Computed values

We ran DFT-LDA on wurtzite GaN with Be on 16.7% of the cation sites and Sn on 16.7% of the cation sites (stress-free, one quasi-random Ga32Be8Sn8N48 cell) (remark: not checked against measurements) and found that its open-circuit LA velocity along c, vL^D is 7.78 km s⁻¹.

We ran ωB97M-V/SMD//B3LYP-D4 with no outer waters on aqueous [Ce(H3SiO4)(H2O)7]³⁺ (square antiprismatic, singlet, ligand bound by 1 O, protonated at O ×3; ligand, in any protonation state: silicate) and found that its energy of the highest occupied molecular orbital is -11.948 eV, its E_LUMO (possibly a diffuse state) is -2.755 eV, its continuum-model energy of solvation is -1829.8 kJ mol⁻¹ and its μ (center-of-mass origin) is 15.42 D.

When a substitutional Y impurity at the Ga site in beta-gallia (oct. Ga site, uncharged, defect conc. 1E20/cm³, temp. 300 K, relaxation-time approx.) is calculated with PBEsol (partly with r²SCAN force constants) + T-matrix and Boltzmann transport (remark: the same calculation in r2SCAN missed its lab check), the phonon frequency f_50 at 50% of the accumulated κph is 2.0 THz and the phonon mean free path (MFP) at which cumulative κ reaches 50% of the total is 57 nm.

When the reaction [C4H9O3P]H* + MoCl5 → [C4H9O3P]MoCl4* + HCl at a full inhibitor layer of butylphosphonic acid (bound by BuPO3H2 + OH* → PC4H10O3* + H2O; 3.4 per nm²) on a-SiO₂ (4.1 OH/nm²) (A = 1.45 nm² per cell) is calculated with optB88-vdW//r²SCAN+rVV10 (remark: not checked against measurements; an unconfirmed saddle; one patch of a glass that a learned potential made; the slab has a lower form), the transition-state level, with the zero of energy at the separated reactants is -0.21 eV and the ETS − EIS, with the adsorbed state as initial state (IS) is 0.76 eV.

We ran B2GP-PLYP-D3(BJ)//ωB97X-D3(BJ) on the gas-phase dissociative ionization e⁻ + Nb(NtBu)F3 → Nb(NtBu)F2⁺ + F + 2 e⁻ (remark: not checked against measurements) and found that its 0 K thermochemical limit for the reaction is 13.72 eV.

We ran r2SCAN meta-GGA on V_O+NH near the interface of amorphous HfO₂ on amorphous InGaZn₄O₇ (at a depth of 0.6 Å in amorphous InGaZn₄O₇ from interface 1) (remark: one site in one model; the glass itself may hold the carrier; the passivant doesn't stay bonded at the defect; the same calculation in HSE06 missed its lab check) and found that its +3/0 trap level above the valence band edge of amorphous InGaZn₄O₇ is 0.46 eV.

We ran ωB97M-V//ωB97X-D3(BJ) on the gas-phase ion-pair formation e⁻ + MoO(acac) → MoO⁺ + acac⁻ + e⁻ (acac: acetylacetonato) (remark: not checked against measurements; a ground state's spin is unsure) and found that its 0 K thermochemical limit for the reaction is 9.92 eV.

We ran PBE0-D3(BJ)//ωB97X-D3(BJ) on the gas-phase ion-pair formation e⁻ + TiCp(OH)3 → TiCp(OH)2⁺ + OH⁻ + e⁻ (remark: not checked against measurements) and found that its 0 K thermochemical limit for the reaction is 9.02 eV.

When the reaction O-H* + HfCp2Cl2 → O-Hf(C5H5)Cl2* + CpH (HfCp2Cl2 = dichlorobis(cyclopentadienyl)hafnium) on a-HfO₂ (6.7 OH/nm²) (A = 1.19 nm² per cell) is calculated with ωB97M-V//r²SCAN+rVV10 (remark: r2SCAN+rVV10 missed its lab check on barriers; one patch of a glass that a learned potential made), the ETS − EIS, with the adsorbed state as initial state (IS) is 0.85 eV and the transition-state level, with the zero of energy at the separated reactants is -0.66 eV.

We ran HSE06 on r²SCAN geometries on a Ga atom (bonded to 4 O; 3.17 Å from the defect) at interstitial H (charge -1; as H on metal; nearest metals In at 1.8 Å, Ga at 2.3 Å, Ga at 2.9 Å, In at 3.0 Å and Ga at 3.2 Å) in amorphous In-Ga oxide (In:Ga = 1:1) (remark: such values missed their lab check; a learned potential made the glass; usually not the lowest form at this charge) and found that its ⁷¹Ga quadrupolar coupling constant C_Q is -9.1 MHz.

When the reaction N-H* + Ti(OiPr)4 → N-Ti(OiPr)3* + iPrOH (first ligand exchange) on β-Si₃N₄(0001) terminated with 6.0 NH₂ and 6.0 NH groups per nm² (A = 1.50 nm² per surface cell) is calculated with transition-state theory on ωB97M-V//r²SCAN+rVV10 (remark: r2SCAN+rVV10 missed its lab check on barriers; the products lie above the transition state), the log10 k (s⁻¹) for barrier crossing from the adsorbed state, 100 °C is 2.6, the log10 k (s⁻¹) for barrier crossing from the adsorbed state, 200 °C is 4.7, the log10 k (s⁻¹) for barrier crossing from the adsorbed state, 300 °C is 6.1 and the log10 k (s⁻¹) for barrier crossing from the adsorbed state, 400 °C is 7.1.

We ran r2SCAN meta-GGA on an O atom (bonded to 4 In; 3.50 Å from the defect) at interstitial H (charge -1; as a hydroxyl; nearest metals In at 2.6 Å, In at 2.7 Å, In at 2.8 Å, In at 2.9 Å and In at 2.9 Å) in amorphous ternary oxide containing indium and zinc in a mole ratio of 5 to 1 (remark: such values missed their lab check; a learned potential made the glass; it may ionize in a larger cell; metals trap two of the electrons, and in HSE06 such forms are almost never as stable as charge +1; includes a lasting rearrangement of the glass) and found that its oxygen-17 quadrupolar coupling C_Q is -2.48 MHz and its EFG asymmetry parameter η is 0.40.

We ran HSE06 on r²SCAN geometries on an O atom (bonded to 2 In and 2 Ga; 3.67 Å from the defect) at an O vacancy holding one H (charge +1; as H on metal; the missing O was bonded to 3 In and 1 Zn; nearest metals In at 2.0 Å, In at 2.2 Å, Zn at 2.3 Å, In at 2.4 Å and Zn at 3.2 Å) in In-Ga-Zn oxide (amorphous, 4:1:1 metal atomic ratio) (remark: such values missed their lab check; a learned potential made the glass) and found that its oxygen-17 quadrupolar coupling C_Q is 3.56 MHz.

We ran DLPNO-CCSD(T)/CBS//B3LYP-D4 plus ωB97M-V/SMD solvation on the aqueous oxidation of the Si-H bond of SiH(SiH3)2-H (a cluster model of silicon) by H2O2 with HF (one-step oxidation mechanism, with 3 additional explicit waters, etchant as a preformed complex at 1 M) (remark: this method missed its lab check) and found that its ΔGRC relative to isolated reactants (T = 25 °C) is 32.3 kJ mol⁻¹, its ΔG‡ vs separated reactants (Si–O and H–O formation, Si–H and O–O cleavage, transfer of 2 H, 25 °C) is 147.7 kJ mol⁻¹ and its Gibbs energy ΔG of the post-reactive complex relative to the reactants at infinite separation (25 °C) is -394.4 kJ mol⁻¹.

When gaseous allyl (name: allyl radical) is calculated with binary-encounter-Bethe (BEB) theory on Hartree-Fock orbitals with an ωB97M-V threshold (remark: not checked against measurements), the Maxwell-averaged electron ionisation rate coefficient ⟨σv⟩ at Te = 2 eV is 2.9e-16 m³/s, the Maxwell-averaged electron ionisation rate coefficient ⟨σv⟩ at Te = 3 eV is 1.8e-15 m³/s, the Maxwell-averaged electron ionisation rate coefficient ⟨σv⟩ at Te = 5 eV is 1e-14 m³/s and the Maxwell-averaged electron ionisation rate coefficient ⟨σv⟩ at Te = 10 eV is 5.1e-14 m³/s.

When the unimolecular decomposition of MoF₅(OH)(g) to MoF₄(OH)(g) and F(g) is calculated with PBE0-D3(BJ)//ωB97X-D3(BJ) (remark: not checked against measurements), the energy required to break the bond at T = 0 K is 3.39 eV.

When oxygen atoms inserted at random interstitial positions in tungsten silicide (I4/mmm, tetragonal) (concentration of 5.8 per 100 host sites) is calculated with r²SCAN on PBEsol geometries, the approximate W share of the projected DOS at the Fermi level is 76 %, the approximate Si share of the projected DOS at the Fermi level is 21 % and the approximate O share of the projected DOS at the Fermi level is 3 %.

We ran r²SCAN+rVV10 on rev-vdW-DF2 geometries on an ordered monolayer of the thiol C4H10S (R-SH → RS* + H*, R = butyl, H* on a surface anion) on bare wurtzite ZnO(10-10) (3.98 × 10¹⁴ molecules/cm², 2 per cell) (remark: this kind of calculation missed its lab check; such changes were mostly too negative) and found that its work function change upon coating (vacuum level shift, no band bending) is -0.60 eV.

We ran HSE06 hybrid DFT on O on As's site with added H near the interface of Al2O3 on As-terminated In0.5Ga0.5As(001) (4.4 Å into the In₀.₅Ga₀.₅As from its upper (001) interface with Al₂O₃, arsenic-terminated (interface 1)) (remark: one site in one model; includes a wider rearrangement of the stack; not checked against measurements) and found that its binding energy (positive if bound) relative to interstitial H 9.1 Å into the In0.5Ga0.5As (Fermi level at the CBM of In0.5Ga0.5As) is 1.46 eV.

When a Ga atom (bonded to 5 O at 1.84 to 2.10 Å) in amorphous In-Ga-Zn oxide (In:Ga:Zn = 4:2:3) (defect-free, quenched sample 1) is calculated with r2SCAN meta-GGA (remark: such values missed their lab check; a learned potential made the glass; the sign means little, as η is near 1), the ⁷¹Ga quadrupolar coupling constant C_Q is 8.3 MHz and the EFG asymmetry parameter η is 0.91.

When an isolated Li⁰–In⁰ atom pair (zero of energy at infinitely separated atoms, lowest electronic state obtained) is calculated with scalar-relativistic MP2 (remark: not checked against measurements), the two-body interaction energy at 1.4 Å separation is 7.432 eV, the two-body interaction energy at 1.5 Å separation is 5.239 eV, the two-body interaction energy at 1.6 Å separation is 3.666 eV, the two-body interaction energy at 1.8 Å separation is 1.711 eV, the two-body interaction energy at 2 Å separation is 0.617 eV and the two-body interaction energy at 2.2 Å separation is -0.107 eV.

When an In atom (bonded to 5 O; to 4 O without the defect; 3.98 Å from the defect) at interstitial H (charge -1; as H on metal; nearest metals In at 1.8 Å, In at 2.1 Å, Ga at 3.3 Å, Zn at 3.4 Å and In at 3.6 Å) in In-Ga-Zn oxide (amorphous, 2:2:1 metal atomic ratio) is calculated with r2SCAN meta-GGA (remark: such values missed their lab check, which had only other elements; a learned potential made the glass; usually not the lowest form at this charge; the sign means little, as η is near 1), the ¹¹⁵In NMR quadrupolar coupling parameter C_Q is -339 MHz and the EFG asymmetry parameter η is 0.96.

When the removal of one surface atom as GeO(g) on O-modified H:Si₀.₅Ge₀.₅(100)-(2×1) (3.3 O adsorbed per nm², initially one H per dimer atom) (surface area of 1.23 nm² per cell) is calculated with RPBE//r²SCAN+rVV10 (remark: not checked against measurements; a rebuilt layer, which a real surface needn't reach; an upper bound; one random arrangement of the alloy), the ΔE_rem (minimum over sites found, any ligands supplied by the surface) is 3.49 eV.

We ran r²SCAN+rVV10 on r²SCAN geometries on atomic Ru incorporated interstitially in silicon-rich a-SiN:H ([H] = 13 at.%) (+2 charge state, Fermi level at the middle of the gap, averaged over supercells using the most stable site in each) (remark: not checked against measurements; the glass is a bond-switching model) and found that its solution energy with respect to elemental bulk Ru is 2.75 eV and its solution energy referenced to the isolated Ru atom is -3.92 eV.

When the reaction Si-O + H2O → Si-OH + H-O of one molecule with one Si-O bond in amorphous CaMgSi2O6 (at one 1.61 Å bond picked for a low transition state, with the attacked Si bonded to 4 O, and the leaving O to 1 Si and 3 Ca at angles of 94°, 105° and 136° to the bond, at the transition state) is calculated with r²SCAN+rVV10 (remark: a learned potential made the glass; other bonds change too; the highest of 2 saddles; the attacked bond doesn't fully break), the imaginary frequency (rest of the glass fixed) is 118 cm^-1, the distance between the attacked Si and the leaving O is 1.68 Å, the separation between the Si under attack and the incoming molecule's O is 2.35 Å, the distance between the O of the molecule and the transferred H is 2.46 Å and the O(leaving)–H(transferred) distance is 0.99 Å.

When an anatase TiO₂ supercell of 12 formula units with 2 Ti replaced by In and 1 O vacancy (most favorable arrangement found, P1 symmetry, no external stress) is calculated with r²SCAN+rVV10 (remark: not checked against measurements), the mean bond distance around Ti is 1.922 Å, the Ti effective coordination number is 5.4, the mean bond distance around In is 2.131 Å and the In effective coordination number is 5.8.

We ran HSE06 on r²SCAN geometries on a Zn atom (neighbours O at 1.95, 1.98, 1.99 and 2.48 Å; H at 1.77 Å; nearest metal Zn at 2.89 Å; 1.77 Å from the defect) at interstitial H (charge -1; as H on metal; nearest metals Zn at 1.8 Å, In at 1.9 Å, Zn at 2.5 Å, In at 2.7 Å and Ga at 3.3 Å) in In-Ga-Zn oxide (amorphous, 3:1:2 metal atomic ratio) (remark: such values missed their lab check; a learned potential made the glass; usually not the lowest form at this charge; includes a lasting rearrangement of the glass) and found that its nuclear quadrupole coupling constant C_Q of ⁶⁷Zn is 17.4 MHz and its EFG asymmetry parameter η is 0.78.

We ran a collision-limit estimate on PBE0-D3(BJ) on the gas-phase reaction ZnF(OH) → ZnF + OH (remark: not checked against measurements) and found that its log10 of the upper limit to the high-pressure-limit rate constant (s⁻¹) at 200 °C is -25.5, its log10 of the upper limit to the high-pressure-limit rate constant (s⁻¹) at 300 °C is -18.1 and its log10 of the upper limit to the high-pressure-limit rate constant (s⁻¹) at 400 °C is -12.8.

When initially bare Cu(110), after adsorbing 8.4 O per nm² (0.72 nm² cell) is calculated with r²SCAN+rVV10 (remark: a rebuilt layer, which a real surface needn't reach; from a provisional projection), the mean ICOHP per O–Cu bond, added O with 4 Cu neighbours is -2.31 eV and the avg. O-Cu bond order from ICOBI, added O on 4 Cu is 0.29.

We ran scalar-relativistic PBE0 on an isolated Mg⁰–P⁰ atom pair (spin-polarized (unrestricted), lowest state found) (remark: unlike r2SCAN's) and found that its Nα − Nβ at R = 0.15 Å is 1 and its Nα − Nβ at R = 2.2 Å is 3.

We ran LAK on N_i in a supercell of amorphous Al₂O₃ between TiN(001) electrode slabs (separation of 1.7 Å from the electrode's top atomic plane facing interface 1, areal concentration 8.6×10¹³ cm⁻²) (remark: one site in one model; includes a wider rearrangement of the stack; another form of the defect shifts it differently; only its sign was checked against measurements) and found that its ΔΦB,n (> 0 when the effective work function increases) is 0.51 eV.

We ran CCSD(T)//ωB97X-D3(BJ) on gaseous SO2I2 (name: diiododioxosulfur) (remark: not checked against measurements) and found that its ionisation energy (vertical) is 9.96 eV, its IP_ad (cation is a complex of weakly interacting fragments) is 7.94 eV, its vertical electron affinity EA_v is 2.16 eV, its adiabatic electron affinity Eea is 3.38 eV and its vertical detachment energy (VDE) of the anion is 3.89 eV.